Computed values

| Compound | Case | Functional | Remark | Initial-state C 1s binding-energy shift from the perfect crystal (mean over 2 atoms 3.4 Å from the defect's centre) [eV] | Initial-state C 1s binding-energy shift from the perfect crystal (one atom 3.8 Å from the defect's centre) [eV] | Initial-state C 1s binding-energy shift from the perfect crystal (mean over 2 atoms 4.0 Å from the defect's centre) [eV] | Initial-state C 1s binding-energy shift from the perfect crystal (mean over 2 atoms 4.4 Å from the defect's centre) [eV] |
|---|---|---|---|---|---|---|---|
| 4H-carborundum | N_C-Si_C associate, 4H polytype, charge +1, on the C site with 4 Si at 1.89 Å and the C site with 4 Si at 1.88 to 1.90 Å | r2SCAN | such values missed their lab check | 0.53 | 0.60 | 0.48 | 0.46 |